Compound	Symmetry	Case	Method	Bulk modulus K [GPa]
ScIr3B4	P63/m	-	r2SCAN	275
InSb2Se4I	C2/m	-	r2SCAN	10
BeAlSiO3N	Pca21	-	r2SCAN	104
Al4GeO8	P42/nnm	-	r2SCAN	207
alpha-MnSO4	-	-	r²SCAN+U	68
Ca6La6ScGa6Al6Hf6SbO48	R-3	-	r2SCAN	142
K3Na(TeO3)2	P-3	-	r2SCAN	31
VMn7Co4Zn2Ga2	P-42m	-	r2SCAN	113
Mo3N4	P63/m	-	r2SCAN	220
CsGd2CuS4	Cmcm	-	r²SCAN+rVV10	59
MgNiP2O7	P1	-	r²SCAN+U	120
Ni3Zn3Ge4	Im-3m	-	r2SCAN	116
NaErO2	R-3m	-	r2SCAN	96
Lu3Sc4MgIr8	Pmmm	-	r2SCAN	169
Pa3Tc2RhSn3	P-62m	-	r2SCAN	151
FeW6O12	R3	-	r2SCAN	129
Ca5Ga6O14	Cmc21	-	r2SCAN	106
BaSr2Y2Cu2PtO10	Cm	-	r²SCAN+U	116
SrTa4O8	Pmm2	-	r2SCAN	186
CsSnBi	Pnma	-	r2SCAN	9
Li3Hf5Co3Ni2Ge5	C2	-	r²SCAN+rVV10	154
Ba3CdCo2O6	C2	-	r²SCAN+U	84
In4S5	I4/m	-	r²SCAN+rVV10	68
K2Ba2FeNb3O12	R3m	-	r²SCAN+U	146
Ni12B3P	Pm	-	PBEsol	246
BaPd3Hf4O12	Im-3	-	r²SCAN+rVV10	221
CaLu4Hf3N8	R-3m	-	r2SCAN	213
TiNbC2	P4/mmm	-	PBEsol	297
ordered AlSb0.5As0.5	I-42d	-	r²SCAN+rVV10	66
CuInSn2S4	P21/c	without spin polarization	r²SCAN+rVV10	44
ordered Cd0.5Zn0.5O	I-42d	-	r²SCAN+rVV10	130
half-Heusler MgAuSn	-	-	PBEsol	78